First-principles data

scission of the Si-N bond of SiF3-NH2 (a Si3N4 model cluster) by HF2⁻ in aqueous solution, associative attack at 1 molar etchant, with 3 more water molecules included explicitly by r2SCAN-D4/SMD//B3LYP-D4 (remark: this method missed its lab check; no saddle was found, so a constrained structure stands in for it) -> Gibbs energy of activation Δ‡G for TS1 measured from the isolated reactants (formation of the Si-F bond, 25 °C) 26.1 kJ mol⁻¹
HF-induced Ge-Ge bond breaking in Ge(GeH3)(OH)2-GeH3 (a germanium cluster model) in water, associative attack at 1 molar etchant, with 3 more water molecules included explicitly by PBE0-D3(BJ)/SMD//B3LYP-D4 (remark: this method missed its lab check; in ωB97M-V/SMD it lies below a neighboring minimum, so is no barrier from that side) -> ΔG‡(TS1) relative to separated reactants (Ge–F formation + 2 H transfers, 25 °C) 52.9 kJ mol⁻¹
the aqueous cleavage of the Si-O bond of SiF2-O in the ring SiF2O(SiH2O)2 (a cluster model of strained SiO2) by H3PO4, 3 further explicit waters, etchant at 1 mol/L, associative path by PBE0-D3(BJ)/SMD//B3LYP-D4 (remark: this method missed its lab check; in ωB97M-V/SMD it lies below a neighboring minimum, so is no barrier from that side) -> Gibbs energy of activation Δ‡G for TS1 measured from the isolated reactants (formation of the Si-O bond, 25 °C) 35.0 kJ mol⁻¹
oxidation by CH3COOOH in aqueous solution of the Si–Ge bond in SiGe under native oxide (modeled as a Si(OSiH3)2(GeH3)-GeH3 cluster), reactants plus 3 explicit H2O, etchant conc. 1 M, multistep oxidative route by LC-ωPBE-D3(BJ)/SMD//B3LYP-D4 (remark: this method missed its lab check; in ωB97M-V/SMD it lies below a neighboring minimum, so is no barrier from that side) -> Gibbs energy of activation for TS1 measured from the separated reactants (Si-O formation and H transfer, 25 °C) 61.7 kJ mol⁻¹
rupture of the Al–O linkage of Al(OH)2(H2O)-OAl(OH)2(H2O) (a molecular model of Al2O3) in water on attack by HO2⁻ (whose O–O linkage stays intact), 3 extra explicit H2O, [etchant] = 1 M, incoming ligand coordinates to the metal first by r2SCAN-D4/SMD//B3LYP-D4 (remark: this method missed its lab check; in ωB97M-V/SMD it lies below a neighboring minimum, so is no barrier from that side; includes the metal's uptake of water; the metal may hold too few waters; forms with a further bridge, which can be much lower, were left out) -> Gibbs energy of activation Δ‡G for TS1 measured from the isolated reactants (formation of the Al-O bond, 25 °C) -26.9 kJ mol⁻¹, G_rel of the 2nd TS (2 H transfers, T = 25 °C, zero at isolated reactants) -40.4 kJ mol⁻¹
the aqueous cleavage of the Si-F bond of Si(SiH3)3-F (a cluster model of silicon after a halogen's etch) by OH⁻, 2 further explicit waters, etchant at 1 mol/L, associative path by ωB97M-V/C-PCM//B3LYP-D4 (remark: this method missed its lab check; no saddle was found, so a constrained structure stands in for it; in ωB97M-V/SMD it lies below a neighboring minimum, so is no barrier from that side) -> Gibbs energy of activation for TS1 measured from the separated reactants (Si-O formation and H transfer, 25 °C) 36.1 kJ mol⁻¹
the aqueous cleavage of the Si-O bond of SiH(OSiH3)2-OSiH3 (a cluster model of hydrogen silsesquioxane) by F⁻, 3 further explicit waters, etchant at 1 mol/L, associative path by PBE0-D3(BJ)/SMD//B3LYP-D4 (remark: this method missed its lab check; in ωB97M-V/SMD it lies below a neighboring minimum, so is no barrier from that side) -> Gibbs energy of activation Δ‡G for TS1 measured from the isolated reactants (formation of the Si-F bond, 25 °C) 46.8 kJ mol⁻¹
wet-etch step in which aqueous H2O2 breaks the Hf-O bond of the HfO2 cluster model Hf(OH)2F-OHf(OH)3 while keeping its own O-O bond, 3 extra explicit H2O, [etchant] = 1 M, incoming ligand coordinates to the metal first by ωB97M-V/SMD//B3LYP-D4 (remark: this method missed its lab check; no saddle was found, so a constrained structure stands in for it; includes the metal's uptake of water; the metal may hold too few waters; forms with a further bridge, which can be much lower, were left out) -> Gibbs energy of activation Δ‡G for TS1 measured from the isolated reactants (formation of the Hf-O bond, 25 °C) -48.9 kJ mol⁻¹
Si-Si bond oxidation step in aqueous H2O2 for SiF2-Si on a (100)-like edge of a ten-atom cage cluster cut from bulk Si and terminated with H, reactants plus 3 explicit H2O, etchant conc. 1 M, multistep oxidative route by LC-ωPBE-D3(BJ)/SMD//B3LYP-D4 (remark: this method missed its lab check; in ωB97M-V/SMD it lies below a neighboring minimum, so is no barrier from that side) -> Gibbs energy of activation for TS1 measured from the separated reactants (Si-O formation and H transfer, 25 °C) 34.5 kJ mol⁻¹
hydrolysis of the Si–Ge bond in the SiGe cluster model SiH(OH)2-GeH3 by H2O in aqueous solution, 3 additional explicit water molecules, pure water, associative mechanism by PBE0-D3(BJ)/SMD//B3LYP-D4 (remark: this method missed its lab check; in ωB97M-V/SMD it lies below a neighboring minimum, so is no barrier from that side) -> Gibbs energy of activation Δ‡G for TS1 measured from the isolated reactants (formation of the Si-O bond, 25 °C) 54.3 kJ mol⁻¹, Gibbs free energy of TS3 (H transfer) relative to the separated reactants at 25 °C 58.6 kJ mol⁻¹, ΔG(isolated reactants → H-transfer TS4) at 25 °C 39.9 kJ mol⁻¹
the aqueous cleavage of the Ge-O bond of GeF3-OSiH3 (a cluster model of SiGe's oxide) by H2O2 (keeping its O-O bond), 3 further explicit waters, etchant at 1 mol/L, associative path by PBE0-D3(BJ)/SMD//B3LYP-D4 (remark: this method missed its lab check; no saddle was found, so a constrained structure stands in for it) -> Gibbs energy of activation for TS1 measured from the separated reactants (Ge-O formation and H transfer, 25 °C) 34.9 kJ mol⁻¹
acidic Si-O hydrolysis of Si(OH)3-OGa(OH)2(H2O) (Ga silicate cluster) with H3O⁺(aq), associative attack at 1 molar etchant, with 3 more water molecules included explicitly by r2SCAN-D4/SMD//B3LYP-D4 (remark: this method missed its lab check; in ωB97M-V/SMD it lies below a neighboring minimum, so is no barrier from that side; includes the metal's uptake of water; the metal may hold too few waters; forms with a further bridge, which can be much lower, were left out) -> Gibbs energy of activation Δ‡G for TS1 measured from the isolated reactants (formation of the Si-O bond, 25 °C) 44.2 kJ mol⁻¹
oxidation of the Ga–As bond in the GaAs cluster model Ga(OH)2(H2O)-AsH2 by H2O2 in aqueous solution, reactants plus 2 explicit H2O, etchant conc. 1 M, multistep oxidative route by ωB97M-V/SMD//B3LYP-D4 (remark: this method missed its lab check; probably too high, as this functional overestimates saddles with a long O-O bond; includes the metal's uptake of water; the metal may hold too few waters) -> Gibbs energy of the first transition state relative to the separated reactants (As-O forms, O-O breaks and 2 H transfers, 25 °C) 110.2 kJ/mol
rupture of the Si–N linkage of Si(NH2)2(OH)-NHSiH3, a molecular model of silicon nitride, by HF together with H3PO4 in aqueous medium, explicit solvation by 3 extra waters, 1 molar etchant in preassociated form, associative channel by PBE0-D3(BJ)/SMD//B3LYP-D4 (remark: this method missed its lab check; the vibrations don't confirm a saddle) -> Gibbs energy of activation Δ‡G for TS1 measured from the isolated reactants (formation of the Si-F bond, 25 °C) 8.4 kJ mol⁻¹
the aqueous cleavage of the Ge-O bond of Ge(OH)2F-OSiH3 (a cluster model of SiGe's oxide) by HF with H3O⁺, 3 further explicit waters, etchant at 1 mol/L, its parts already together, associative path by ωB97M-V/SMD//B3LYP-D4 (remark: this method missed its lab check; in ωB97M-V/SMD it lies below a neighboring minimum, so is no barrier from that side) -> Gibbs energy of activation for TS1 measured from the separated reactants (Ge-F formation and H transfer, 25 °C) 28.1 kJ mol⁻¹, Gibbs free energy change from the isolated reactants to the second transition state (hydrogen transfer) at 25 °C 13.5 kJ mol⁻¹, Gibbs free energy of TS5 (H transfer) relative to the separated reactants at 25 °C 12.8 kJ mol⁻¹
the aqueous cleavage of the Si-O bond of Si(OH)3-OSiH3 (a cluster model of SiO2) by acid hydrolysis with H3O⁺, 1 further explicit water, etchant at 1 mol/L, associative path by PBE0-D3(BJ)/SMD//B3LYP-D4 (remark: this method missed its lab check; in ωB97M-V/SMD it lies below a neighboring minimum, so is no barrier from that side; with so few waters the separated reactants lie too high, so the etchant seems too reactive) -> Gibbs energy of activation for TS1 measured from the separated reactants (Si-O formation and H transfer, 25 °C) 74.7 kJ mol⁻¹, G(TS2) − G(separated reactants) for Si–O bond breaking with H transfer at 25 °C 79.4 kJ mol⁻¹